[Stillinger-Weber (force field)] triclinic HgS₂Se₂Te₄Zn₇ (P1): polycrystalline transverse sound velocity = 2.296 km s⁻¹, Debye temperature from elastic constants = 260.3 K
[SevenNet-l3i5 (machine-learned potential)] monoclinic Hf₃N₄TiZr₈ (C2/m): polycrystalline transverse sound velocity = 2.445 km s⁻¹, Debye temperature from elastic constants = 312.4 K
[MACE-MPA-0 (machine-learned potential)] orthorhombic CoCu₂Pd₆ (Immm): polycrystalline transverse sound velocity = 2.163 km s⁻¹, Debye temperature from elastic constants = 298.0 K
[MACE-MPA-0 (machine-learned potential)] monoclinic ordered Zr₀.₈Ti₀.₂O (C2/m): polycrystalline transverse sound velocity = 3.094 km s⁻¹, Debye temperature from elastic constants = 435.8 K
[r²SCAN] tetragonal AlInLa₄O (I4mm): polycrystalline transverse sound velocity = 2.088 km s⁻¹, Debye temperature from elastic constants = 223.9 K
[LDA] cubic CrMn₃Pt₁₂ (Im3̄m): polycrystalline transverse sound velocity = 2.383 km s⁻¹, Debye temperature from elastic constants = 328.9 K
[HSE06] tetragonal AgAl₃CoNi (I4/mmm): polycrystalline transverse sound velocity = 2.397 km s⁻¹, Debye temperature from elastic constants = 341.4 K
[PET-MAD-S 1.6 (machine-learned potential)] monoclinic SSc₆SeTe (Cm): polycrystalline transverse sound velocity = 2.979 km s⁻¹, Debye temperature from elastic constants = 356.1 K
[MACE-MPA-0 (machine-learned potential)] triclinic AgAs₂CuO₄ (P1): polycrystalline transverse sound velocity = 1.721 km s⁻¹, Debye temperature from elastic constants = 222.6 K
[MACE-MPA-0+D3(BJ) (machine-learned potential)] rhombohedral Ir₄S₃Sb₄Te (R3): polycrystalline transverse sound velocity = 2.766 km s⁻¹, Debye temperature from elastic constants = 341.9 K
[PBEsol] trigonal CoO₆Pt₂ (P3̄1m): polycrystalline transverse sound velocity = 2.589 km s⁻¹, Debye temperature from elastic constants = 397.3 K
[r²SCAN] rhombohedral Al₄CoPt₃ (R3): polycrystalline transverse sound velocity = 2.570 km s⁻¹, Debye temperature from elastic constants = 356.8 K
[PET-OMAD-S (machine-learned potential)] tetragonal As₈Cd₄Ge₃Sn (I4̄m2): polycrystalline transverse sound velocity = 2.034 km s⁻¹, Debye temperature from elastic constants = 229.3 K
[PET-OMAD-S (machine-learned potential)] MoRu3Ge4 (R3): polycrystalline transverse sound velocity = 2.949 km s⁻¹, Debye temperature from elastic constants = 403.5 K
[PBEsol] rhombohedral Fe₂Ni₅ (R3̄m): polycrystalline transverse sound velocity = 3.288 km s⁻¹, Debye temperature from elastic constants = 498.1 K
[PET-OMat-S (machine-learned potential)] CoNiCu2 (C2/m): polycrystalline transverse sound velocity = 2.553 km s⁻¹, Debye temperature from elastic constants = 380.0 K
[Stillinger-Weber (force field)] monoclinic S₂Se₅TeZn₈ (Pm): polycrystalline transverse sound velocity = 2.590 km s⁻¹, Debye temperature from elastic constants = 303.8 K
[MACE-MPA-0 (machine-learned potential)] monoclinic AsBi₂P₃Sb₂ (Cm): polycrystalline transverse sound velocity = 1.501 km s⁻¹, Debye temperature from elastic constants = 168.4 K
[MACE-MPA-0 (machine-learned potential)] monoclinic CoMo₂Ni₃Si₆ (Pm): polycrystalline transverse sound velocity = 3.068 km s⁻¹, Debye temperature from elastic constants = 430.1 K
[PET-MAD-S 1.6+D3(BJ) (machine-learned potential)] monoclinic Ag₂MgS₂SiTe₂ (C2): polycrystalline transverse sound velocity = 1.749 km s⁻¹, Debye temperature from elastic constants = 199.7 K
[PET-OMat-S (machine-learned potential)] orthorhombic CdHf₂Mg₂Zn₃ (Fmmm): polycrystalline transverse sound velocity = 2.312 km s⁻¹, Debye temperature from elastic constants = 288.5 K
[PBEsol] tetragonal Cu₃Ni₄ (I4/mmm): polycrystalline transverse sound velocity = 2.950 km s⁻¹, Debye temperature from elastic constants = 445.8 K
[MACE-MPA-0 (machine-learned potential)] orthorhombic Ag₆CuPt₇ (Amm2): polycrystalline transverse sound velocity = 1.772 km s⁻¹, Debye temperature from elastic constants = 234.2 K
[PET-OMat-S (machine-learned potential)] monoclinic As₂Hf₃P₂Zr₃ (Cm) (remark: doubtful: it relaxed to a cell whose proportions differ from the given one's by over 8%): polycrystalline transverse sound velocity = 2.260 km s⁻¹, Debye temperature from elastic constants = 278.7 K
[SevenNet-0 (machine-learned potential)] Ag4Hg2Sn2Se7S (Pm): polycrystalline transverse sound velocity = 1.180 km s⁻¹, Debye temperature from elastic constants = 129.9 K
[PET-OMat-S (machine-learned potential)] monoclinic Cr₂MoWZr₂ (C2/m): polycrystalline transverse sound velocity = 2.571 km s⁻¹, Debye temperature from elastic constants = 335.5 K
[r²SCAN] orthorhombic ordered Al₀.₂₅In₀.₇₅N (Amm2): polycrystalline transverse sound velocity = 3.099 km s⁻¹, Debye temperature from elastic constants = 420.9 K
[PBEsol] monoclinic BeS₂Zn (Cm): polycrystalline transverse sound velocity = 3.684 km s⁻¹, Debye temperature from elastic constants = 479.3 K
[PET-OMAD-S (machine-learned potential)] orthorhombic AlAu₁₂InPd₂ (Cmmm): polycrystalline transverse sound velocity = 1.288 km s⁻¹, Debye temperature from elastic constants = 170.5 K
[PET-OMat-S (machine-learned potential)] Ca8As4BrClI2 (P2/m): polycrystalline transverse sound velocity = 2.262 km s⁻¹, Debye temperature from elastic constants = 241.3 K
[r²SCAN] orthorhombic Ag₃HgNb₆ (Amm2): polycrystalline transverse sound velocity = 2.401 km s⁻¹, Debye temperature from elastic constants = 305.9 K
[r²SCAN] orthorhombic Cu₂MoNi₃Ru₂ (Pmm2): polycrystalline transverse sound velocity = 2.664 km s⁻¹, Debye temperature from elastic constants = 387.0 K